Calculated properties

At the LDA level, tetragonal O6PbSnSrTi [P4/nmm] (remark: doubtful: it includes the strain energy of another functional's geometry) shows a total-energy difference E − E(ordered F-43m) of 10.36 meV atom⁻¹.
At the SCAN level, tetragonal AuGeSc [P42/mmc] (remark: doubtful: it includes the strain energy of another functional's geometry) shows a total-energy difference E − E(ordered F-43m) of 397.0 meV atom⁻¹.
At the PBE level, tetragonal BiLuPt [P4/nmm] (remark: doubtful: it includes the strain energy of another functional's geometry) shows a total-energy difference E − E(ordered F-43m) of 212.3 meV atom⁻¹.
At the TPSS level, cubic AuGaScY [P-43m] (remark: doubtful: it includes the strain energy of another functional's geometry) shows a total-energy difference E − E(ordered F-43m) of -8.838 meV atom⁻¹.
According to PBE, tetragonal AsBaCaLuO6 [P4/nmm] has a total-energy difference E − E(ordered F-43m) of -13.92 meV atom⁻¹.
At the PBE0 level, tetragonal BaO6PbSnTi [P42/mmc] (remark: doubtful: it includes the strain energy of another functional's geometry) shows a total-energy difference E − E(ordered F-43m) of 0.271 meV atom⁻¹.
According to PBEsol, tetragonal CuLiS [P-42m] has a total-energy difference E − E(ordered F-43m) of 19.38 meV atom⁻¹, a reciprocal of the direction-averaged inverse hole effective mass of 0.357 mₑ, an isotropic shear modulus μ (Hill approximation) of 37.59 GPa, a Young's modulus E in the Hill approximation of 96.64 GPa and a maximum zone-centre phonon frequency ω_max of the modelled cell of 455.7 cm-1.
At the LDA level, MnPtSb [P4/nmm] (remark: doubtful: it includes the strain energy of another functional's geometry) shows a total-energy difference E − E(ordered F-43m) of 242.2 meV atom⁻¹.
At the SevenNet-l3i5 (machine-learned potential) level, tetragonal CoMnS [P4/nmm] shows a total-energy difference E − E(ordered F-43m) of 48.76 meV atom⁻¹.
According to TPSS, CsRbSnI6 [P4/nmm] (remark: doubtful: it includes the strain energy of another functional's geometry) has a total-energy difference E − E(ordered F-43m) of -0.040 meV atom⁻¹.
At the optB86b-vdW level, LaPbAlNbO6 [P4/nmm] (remark: doubtful: it includes the strain energy of another functional's geometry) shows a total-energy difference E − E(ordered F-43m) of -18.33 meV atom⁻¹.
According to SevenNet-0 (machine-learned potential), tetragonal AsCoZr [P42/mmc] has a total-energy difference E − E(ordered F-43m) of 245.6 meV atom⁻¹.
According to HSEsol, tetragonal BaO6SrTiZr [P4/nmm] (remark: doubtful: it includes the strain energy of another functional's geometry) has a total-energy difference E − E(ordered F-43m) of -4.161 meV atom⁻¹.
At the rigid-ion Morse (force field) level, orthorhombic titanium orthosilicate [Pmma] shows a total-energy difference E − E(ordered F-43m) of 13.25 meV atom⁻¹.
According to PBE, cubic zirconium nitride fluoride [P-43m] (remark: doubtful: it includes the strain energy of another functional's geometry) has a total-energy difference E − E(ordered F-43m) of -141.2 meV atom⁻¹.
At the PBE level, tetragonal BaHfO6SrZr [P4/nmm] (remark: doubtful: it includes the strain energy of another functional's geometry) shows a total-energy difference E − E(ordered F-43m) of 0.600 meV atom⁻¹.
According to PBE+D3(BJ), tetragonal AgNaO [P42/mmc] (remark: doubtful: it includes the strain energy of another functional's geometry) has a total-energy difference E − E(ordered F-43m) of -13.47 meV atom⁻¹.
At the WC level, tetragonal Cl6CsRbS [P42/mmc] shows a total-energy difference E − E(ordered F-43m) of -0.565 meV atom⁻¹.